Simulation summary

We ran r2SCAN on tetragonal ZnMnO$_{2}$ (I-42d, tetragonal) and found that its B$_{0}$ is 135 GPa. We ran r²SCAN+rVV10 on orthorhombic Ba$_{2}$Sr$_{4}$Pb$_{2}$NF (Cmmm, orthorhombic) and found that its B$_{0}$ is 37 GPa. When SnAt2 (P-3m1) is calculated with r2SCAN, the B$_{0}$ is 10 GPa. When orthorhombic K$_{3}$Ta$_{2}$TcO$_{8}$F (Cmmm, orthorhombic) is calculated with r2SCAN, the B$_{0}$ is 191 GPa. When tetragonal WMn$_{4}$SiB$_{2}$ (I4/mcm, tetragonal) is calculated with r2SCAN, the B$_{0}$ is 156 GPa. When orthorhombic Ti$_{3}$Mn$_{2}$CuO (Imm2, orthorhombic) is calculated with r2SCAN, the B$_{0}$ is 132 GPa. We ran r2SCAN on monoclinic Zr$_{3}$Pd$_{4}$As$_{4}$ (Pm, monoclinic) and found that its B$_{0}$ is 134 GPa. When monoclinic LiV$_{3}$Mo$_{6}$N$_{12}$ (P2$_{1}$/c, monoclinic) is calculated with PBEsol, the B$_{0}$ is 267 GPa. We ran r²SCAN+rVV10 on Si2ON2 (Cmc21) and found that its B$_{0}$ is 126 GPa. We ran r²SCAN+rVV10 on BiAl₃O₆ (No. 148) and found that its B$_{0}$ is 72 GPa. We ran r2SCAN on LaCdBiO (P4/nmm) and found that its B$_{0}$ is 58 GPa. We ran r2SCAN on YScAl2O3N2 (Cmcm) and found that its B$_{0}$ is 211 GPa. When Sr2Cu3FeO5 (Cmcm) is calculated with r²SCAN+U, the B$_{0}$ is 67 GPa. When tetragonal Mn$_{4}$ZnGa$_{3}$ (P4/mmm, tetragonal) is calculated with r2SCAN, the B$_{0}$ is 93 GPa. When Co8Ir2Pd9Sn (P4/mmm) is calculated with r2SCAN, the B$_{0}$ is 190 GPa. When monoclinic Cu$_{5}$In$_{3}$ (Pm, monoclinic) is calculated with r2SCAN, the B$_{0}$ is 84 GPa. We ran r²SCAN+rVV10 on tetragonal NaLi$_{3}$Ca$_{3}$B$_{21}$AsF (P4/mmm, tetragonal) and found that its B$_{0}$ is 118 GPa. When triclinic Fe$_{2}$GaVO$_{6}$ (P1, triclinic) is calculated with r²SCAN+U, the B$_{0}$ is 168 GPa. When ThTe2 (Pnma) is calculated with PBEsol, the B$_{0}$ is 70 GPa. When hexagonal Re$_{4}$FeAlB$_{2}$ (P-6m2, hexagonal) is calculated with r2SCAN, the B$_{0}$ is 240 GPa. We ran r2SCAN on cubic Cs$_{4}$SiBr$_{3}$ (I-43m, cubic) and found that its B$_{0}$ is 9 GPa. We ran r²SCAN+rVV10 on orthorhombic phosphorus pentasulfide (Fdd2, orthorhombic) and found that its B$_{0}$ is 19 GPa. When La8Cu8MnO17 (P3m1) is calculated with r²SCAN+U, the B$_{0}$ is 105 GPa. We ran r²SCAN+U+rVV10 on monoclinic cobalt oxyfluoride (P2$_{1}$/m, monoclinic) and found that its B$_{0}$ is 70 GPa. When monoclinic Y$_{2}$MnCoSn$_{2}$ (P2$_{1}$/m, monoclinic) is calculated with r2SCAN, the B$_{0}$ is 77 GPa. When TiV3C4 (R-3m) is calculated with r2SCAN, the B$_{0}$ is 307 GPa. When monoclinic AgCrF$_{7}$ (C2/m, monoclinic) is calculated with r²SCAN+U+rVV10, the B$_{0}$ is 18 GPa. We ran r2SCAN on rhombohedral Hf$_{4}$GaSb$_{3}$ (R3, rhombohedral) and found that its B$_{0}$ is 117 GPa. When Dy2MgS4 (Cmc21) is calculated with r2SCAN, the B$_{0}$ is 77 GPa. When monoclinic Bi$_{2}$PoTeSe (P2/m, monoclinic) is calculated with r²SCAN+D4, the B$_{0}$ is 29 GPa. We ran r²SCAN+rVV10 on trigonal Ga$_{4}$Se$_{3}$S (P3m1, trigonal) and found that its B$_{0}$ is 33 GPa. We ran r²SCAN+U on orthorhombic FeOsO$_{4}$ (P2$_{1}$2$_{1}$2, orthorhombic) and found that its B$_{0}$ is 221 GPa.